- reaction Rh(C2H4)2(Cp)* → Rh(C2H4)2* + (Cp)* on Rh(211) precovered with 1.7 (Cp) per nm², A = 1.78 nm²: r2SCAN+rVV10//rev-vdW-DF2 (remark: the same calculation in rev-vdW-DF2 missed its lab check on clean surfaces' barriers; the layer rearranges into a higher form than its reference, and a lower one may exist; an adsorbate's ring lies on the surface, and has nearly left its metal; an adsorbed state may be short-lived; the saddle has no imaginary mode on a rigid slab; the search may have missed a lower arrangement of the layer; the saddle is mainly another motion than the bond's breaking; the slab's lower magnetic state isn't used) activation barrier from the adsorbed reactant 0.37 eV
- the reaction CH2CHCHC* → CHCHCHC* + H* on Ir(100): r2SCAN+rVV10//rev-vdW-DF2 (remark: the same calculation in rev-vdW-DF2 missed its lab check) activation barrier from the adsorbed reactant 0.16 eV
- elementary step CH3OH* → CH3* + OH* on Mo(321) at an Br precoverage of 6.3 nm⁻², A = 1.11 nm²: r2SCAN+rVV10//rev-vdW-DF2 (remark: the same calculation in rev-vdW-DF2 missed its lab check on clean surfaces' barriers; a structure isn't fully relaxed; the layer rearranges into a higher form than its reference, and a lower one may exist; a lower path, on which other bonds change too, may exist) activation barrier from the adsorbed reactant 0.89 eV, reverse activation barrier from the separately adsorbed products 2.53 eV, energy of the transition state less that on the clean surface, both relative to the gas 0.37 eV
- reaction Ru(cymene)(chd)* → Ru(cyclo[CH2CHCHCHCHCH])(cymene)* + H* on Ru(0001) precovered with 5.0 O per nm², 1.59 nm² cell, chd: 1,3-cyclohexadiene, cymene: p-cymene: optB88-vdW//rev-vdW-DF2 (remark: the same calculation in rev-vdW-DF2 missed its lab check on clean surfaces' barriers) activation barrier from the adsorbed reactant 1.00 eV, energy of the transition state less that on the clean surface, both relative to the gas 0.32 eV